DFT results

Q: What does r2SCAN+rVV10 shifted to the HSE06 gap give for Np(IO3)4 (P42/n, tetragonal)?
A: The direct optical absorption onset E_onset at 1 μm⁻¹ is 3.83 eV, the computed excess of the optical onset over the energy gap is 0.12 eV, the direct optical absorption onset E_onset at 10 μm⁻¹ is 5.17 eV, the linear absorption coefficient (direct transitions, 589 nm) is 0.00 per μm and the η_max of an ideal 0.5 μm thick solar cell (direct transitions only) is 0.2 %.

Task: estimate the DFT-r2SCAN result for La2ScCu2 intermetallic (P4/mbm, tetragonal).
Answer: computed band gap 0.00 eV

Task: estimate the DFT-r2SCAN result for Ca2Cu7Al12 intermetallic (P-3, trigonal).
Answer: Ca 3d partial density of states at the Fermi level per eV per Ca atom 0.27, Cu 3d partial density of states at the Fermi level per eV per Cu atom 0.069 and Al 3p partial density of states at the Fermi level per eV per Al atom 0.30

Q: What does DFT-r2SCAN give for CoZn2Si (P63/mmc)?
A: The Co 3d partial density of states at the Fermi level per eV per Co atom is 0.43, the Zn 3d partial density of states at the Fermi level per eV per Zn atom is 0.010 and the Si 3p partial density of states at the Fermi level per eV per Si atom is 0.28.

Q: What does DFT-r2SCAN give for Mg14HfBi intermetallic (P-6m2, hexagonal)?
A: The N(E_F) including spin-orbit coupling is 0.49 per eV per atom.

Q: What does DFT-r2SCAN give for VWAl (Cmcm)?
A: The 450 nm reflectance is 53 %, the 550 nm reflectance is 56 %, the 633 nm reflectance is 57 % and the 650 nm reflectance is 57 %.

Q: What does DFT-HSE06 give for C20H28N6O6 (P-1, triclinic)?
A: The computed band gap is 4.11 eV.

Task: estimate the r2SCAN+rVV10 result for RbCuICl6 (C2, monoclinic).
Answer: formation energy relative to the convex hull 91 meV/atom, atomisation energy per atom 2.48 eV atom⁻¹, density 2.96 g/cm³ and formation energy E_f calculated with spin–orbit coupling (SOC) -0.891 eV atom⁻¹

Task: estimate the r2SCAN shifted to the HSE06 gap result for tavorite-type lithium titanyl phosphate.
Answer: direct optical absorption onset E_onset at 1 μm⁻¹ 5.08 eV, computed excess of the optical onset over the energy gap 0.09 eV, direct optical absorption onset E_onset at 10 μm⁻¹ 5.25 eV, linear absorption coefficient (direct transitions, 589 nm) 0.00 per μm and η_max of an ideal 0.5 μm thick solar cell (direct transitions only) 0.0 %

Task: estimate the r2SCAN with spin–orbit coupling result for CeOS (P4/nmm, tetragonal).
Answer: spin-orbit-induced spin splitting in the valence band 0.00 meV, VB spin-splitting coefficient α 0.00 eV Å, SOC-induced conduction-band spin splitting 0.00 meV and conduction-band spin-splitting coefficient α 0.00 eV Å

Q: What does r2SCAN shifted to the HSE06 gap give for Cu2ScInO4 (P-3m1)?
A: The computed excess of the optical onset over the energy gap is 1.42 eV, the direct optical absorption onset E_onset at 10 μm⁻¹ is 4.28 eV, the linear absorption coefficient (direct transitions, 589 nm) is 0.00 per μm and the η_max of an ideal 0.5 μm thick solar cell (direct transitions only) is 1.0 %.

Task: estimate the DFT-r2SCAN result for Ta2PdPt intermetallic (Cmmm, orthorhombic).
Answer: 450 nm reflectance 51 %, 550 nm reflectance 60 %, 633 nm reflectance 63 % and 650 nm reflectance 63 %

Task: estimate the DFT-r2SCAN result for V2Pd8Ag (C2/m).
Answer: electronic DOS at the Fermi energy 0.76 per eV per atom

Q: What does DFT-r2SCAN give for VAlB (vanadium aluminum boride) (Cmcm, orthorhombic)?
A: The (ρλ)_max (worst transport axis) is 53.2 ×10⁻¹⁶ Ω m² and the spin polarisation of the current is -2 %.

Q: What does DFT-r2SCAN give for Ta4Nb3Mn (P4/mmm)?
A: The (ρλ)_max (worst transport axis) is 13.2 ×10⁻¹⁶ Ω m².

Q: What does DFT-HSE06 give for SrCr(AsO4)2 (C2/m, monoclinic)?
A: The computed minimum vertical gap between the valence and conduction bands is 2.39 eV.

Q: What does DFT-r2SCAN give for HfNb5 intermetallic (Cmmm, orthorhombic)?
A: The shortest Nb–Nb bond length is 2.78 Å and the shortest Hf–Nb distance is 2.92 Å.

Q: What does DFT-HSE06 give for Pu2Br2Cl3 (C2/m, monoclinic)?
A: The computed band gap is 0.70 eV.

Q: What does DFT-r2SCAN give for Ca2Rh4InSb3 (P-4m2)?
A: The 4d orbital population per Rh atom (occupied states) is 8.6, the centre of gravity of the occupied Rh 4d states with respect to the Fermi energy is -2.57 eV, the 5s orbital population per In atom (occupied states) is 1.2, the centre of gravity of the occupied In 5s states with respect to the Fermi energy is -6.09 eV, the 5p orbital population per In atom (occupied states) is 2.2 and the 5s orbital population per Sb atom (occupied states) is 1.6.

Task: estimate the DFT-r2SCAN result for BiMgSc2O6 (bismuth magnesium scandium oxide) (R3, rhombohedral).
Answer: elastic constant C11 266 GPa, elastic constant C12 125 GPa, elastic constant C13 96.5 GPa, elastic constant C33 208 GPa, elastic constant C44 72.3 GPa and elastic constant C14 5.5 GPa

Q: What does DFT-r2SCAN give for Cu9Se8 (P1)?
A: The formation energy from the elements is -0.18 eV atom⁻¹.

Q: What does DFT-r2SCAN give for Hf3TiZn2 intermetallic (P4/mmm, tetragonal)?
A: The magnitude of the Zn quadrupole coupling constant is 3.19 MHz and the highest NQR transition frequency for Zn is 0.958 MHz.

Task: estimate the DFT-r2SCAN result for Sr2MgIr2 intermetallic (Immm, orthorhombic).
Answer: magnitude of the Mg quadrupole coupling constant 14.5 MHz and highest NQR transition frequency for Mg 3.87 MHz

Q: What does DFT-r2SCAN give for Sr2IrZn6 intermetallic (P-3m1, trigonal)?
A: The rigidity modulus is 24.8 GPa, the modulus of elasticity in tension is 64.8 GPa, the Poisson's ratio (μ) is 0.31, the density is 7.20 g/cm³, the bulk modulus B is 53.6 GPa and the A^U is 1.6.